Computed values

According to rev-vdW-DF2, WCl<sub>6</sub> (tungsten hexachloride) (space group Im-3m, cubic) has a calculated E<sub>g</sub> of 1.78 eV.